Computed values

Formula & Space group & Method & Vibrational free energy at 50 K [meV/atom] & Vibrational free energy at 100 K [meV/atom] & Vibrational free energy at 200 K [meV/atom] & Vibrational free energy at 298 K [meV/atom] & Vibrational free energy at 600 K [meV/atom] & Vibrational free energy at 1000 K [meV/atom] \\
\hline
CaBO2(OH) & P21/c & r²SCAN & 132 & 131 & 124 & 112 & 49 & -82 \\
Pr2Ti2O5S2 & I4/mmm & r²SCAN & 56 & 54 & 44 & 25 & -71 & -255 \\
corkite (PbFe3(PO4)(SO4)(OH)6) & - & r2SCAN+U & 134 & 132 & 125 & 112 & 43 & -95 \\
GaCr4Se8 & F-43m & r²SCAN & 30 & 26 & 7 & -23 & -159 & -398 \\